PBE gives monoclinic GePb₃C₃Sn (space group Pm) (+1% biaxial strain in the (100) plane) a volume of 22.4 Å³/atom.
rev-vdW-DF2 predicts that orthorhombic AlBN₂ (space group Pmm2) has a calculated smallest direct gap of 2.792 eV.
PET-MAD-S 1.6 (machine-learned potential) predicts that wurtzite GaP (+1.2% shear strain between [11-20] and [0001]) has an energy relative to the unstrained cell of 0.396 meV/atom and a shear stress of 0.513 GPa.
LAK gives tetragonal LaScAl₂O₆ (space group P4/mmm) a calculated smallest direct gap of 2.978 eV.
LDA predicts that orthorhombic RbScHf₂O₆ (space group Amm2) (at 7.5 GPa) has a calculated band gap of 3.40 eV.
PBE gives Hf2CSi (space group Pmm2) a formation energy of -0.30 eV/atom.
MACE-MPA-0 (machine-learned potential) predicts that orthorhombic CdHg₂Se₂Te (space group Imm2) has a formation energy of -0.17 eV/atom.
PET-MAD-S 1.6+D3(BJ) (machine-learned potential) predicts that tetragonal In₂PAs (space group P-4m2) has a lowest optical phonon at the zone centre (negative if imaginary) of 59.43 cm⁻¹.